Computed values

Within DFT-PBEsol, GaAlAsSb (Pmm2) is found to have a VRH shear modulus G of 34.27 GPa and a Young's modulus (Voigt–Reuss–Hill average) of 86.46 GPa.
Within PET-MAD-S 1.6 (machine-learned potential), Hg2ZnSeTe2 (Imm2) is found to have a VRH shear modulus G of 16.83 GPa, a Young's modulus (Voigt–Reuss–Hill average) of 44.85 GPa, an isotropic Poisson ratio (VRH) of 0.333, a longitudinal sound velocity vl (polycrystalline) of 3.062 km/s, a transverse sound velocity vt of the polycrystalline aggregate of 1.533 km/s and an elastic-constant Debye temperature TD of 163.1 K.
InGa5Te5Se (Cm) was studied in MACE-MPA-0+D3(BJ) (machine-learned potential), where its VRH shear modulus G equals 15.60 GPa, its Young's modulus (Voigt–Reuss–Hill average) equals 39.41 GPa and its isotropic Poisson ratio (VRH) equals 0.263.
Ga4B2Sb3P3 (P1) was studied in PET-MAD-S 1.6 (machine-learned potential), where its VRH shear modulus G equals 54.13 GPa, its Young's modulus (Voigt–Reuss–Hill average) equals 131.8 GPa, its highest zone-center phonon frequency of the computed cell equals 623.2 1/cm, its Ga2BP3–Ga2BSb3 mixing energy (Cc endmembers as reference) equals 104.0 meV atom⁻¹, its isotropic Poisson ratio (VRH) equals 0.217 and its calculated Vickers hardness (empirical relation) equals 8.173 GPa.
Within SevenNet-l3i5+D3(BJ) (machine-learned potential), MgSn3O4 (Pmm2) is found to have a VRH shear modulus G of 20.41 GPa, a Young's modulus (Voigt–Reuss–Hill average) of 51.26 GPa and an isotropic Poisson ratio (VRH) of 0.256.
Within GFN1-xTB (tight binding), Si5Ge4Sn (Imm2) is found to have a VRH shear modulus G of 35.00 GPa, a Young's modulus (Voigt–Reuss–Hill average) of 91.09 GPa, an isotropic Poisson ratio (VRH) of 0.301 and a calculated Vickers hardness (empirical relation) of 5.285 GPa.
Within PET-OMat-S (machine-learned potential), La4MnFeCo2Si4 (I-42m) is found to have a VRH shear modulus G of 36.88 GPa, a Young's modulus (Voigt–Reuss–Hill average) of 75.80 GPa, a highest zone-center phonon frequency of the computed cell of 376.0 1/cm and a La2MnCoSi2–La2FeCoSi2 mixing energy (P-4m2 endmembers as reference) of 0.466 meV atom⁻¹.
Ta2NbP3 (P-62m) was studied in PET-OMat-S (machine-learned potential), where its VRH shear modulus G equals 123.6 GPa, its Young's modulus (Voigt–Reuss–Hill average) equals 306.5 GPa, its stiffness matrix element C11 equals 286.2 GPa, its stiffness matrix element C12 equals 127.0 GPa, its stiffness matrix element C13 equals 132.6 GPa and its stiffness matrix element C33 equals 449.5 GPa.
Sn2Si3Ge5 (C2) was studied in PET-OMat-S (machine-learned potential), where its VRH shear modulus G equals 40.77 GPa, its Young's modulus (Voigt–Reuss–Hill average) equals 99.19 GPa, its isotropic Poisson ratio (VRH) equals 0.216 and its calculated Vickers hardness (empirical relation) equals 6.156 GPa.
Within MACE-MPA-0+D3(BJ) (machine-learned potential), Al5P2As3 (R3m) is found to have a VRH shear modulus G of 37.36 GPa, a Young's modulus (Voigt–Reuss–Hill average) of 98.86 GPa, a stiffness matrix element C11 of 151.5 GPa, a stiffness matrix element C12 of 67.66 GPa, a stiffness matrix element C13 of 58.43 GPa and a stiffness matrix element C33 of 166.8 GPa.
Ti3Hf2C2N3 (R3m) was studied in PET-MAD-S 1.6 (machine-learned potential), where its VRH shear modulus G equals 170.9 GPa, its Young's modulus (Voigt–Reuss–Hill average) equals 415.3 GPa, its stiffness matrix element C11 equals 467.4 GPa, its stiffness matrix element C12 equals 133.7 GPa, its stiffness matrix element C13 equals 139.1 GPa and its stiffness matrix element C33 equals 430.6 GPa.
Within PET-OMat-S+D3(BJ) (machine-learned potential), Sn3S4Se2 (Cm) is found to have a VRH shear modulus G of 20.42 GPa, a Young's modulus (Voigt–Reuss–Hill average) of 51.77 GPa and an isotropic Poisson ratio (VRH) of 0.268.
Within PBE+D3(BJ), In4TeSeS2 (P3m1) is found to have a VRH shear modulus G of 15.27 GPa, a Young's modulus (Voigt–Reuss–Hill average) of 38.62 GPa, a stiffness matrix element C11 of 63.12 GPa, a stiffness matrix element C12 of 21.08 GPa, a stiffness matrix element C13 of 13.90 GPa and a stiffness matrix element C33 of 34.58 GPa.
Within PET-OMAD-S+D3(BJ) (machine-learned potential), CsRbAgSbCl6 (F-43m) is found to have a VRH shear modulus G of 11.49 GPa, a Young's modulus (Voigt–Reuss–Hill average) of 30.87 GPa, a highest zone-center phonon frequency of the computed cell of 286.2 1/cm, an isotropic Poisson ratio (VRH) of 0.344, a longitudinal sound velocity vl (polycrystalline) of 3.522 km/s and a transverse sound velocity vt of the polycrystalline aggregate of 1.719 km/s.
Within DFT (LDA), Pb4Te3Se (Pm-3m) (remark: doubtful) is found to have a VRH shear modulus G of 31.55 GPa, a Young's modulus (Voigt–Reuss–Hill average) of 78.57 GPa, an isotropic Poisson ratio (VRH) of 0.245, a longitudinal sound velocity vl (polycrystalline) of 3.280 km/s, a transverse sound velocity vt of the polycrystalline aggregate of 1.906 km/s and an elastic-constant Debye temperature TD of 200.8 K.
Within MACE-MPA-0 (machine-learned potential), In3Al2N2As3 (Cm) is found to have a VRH shear modulus G of 26.96 GPa and a Young's modulus (Voigt–Reuss–Hill average) of 72.50 GPa.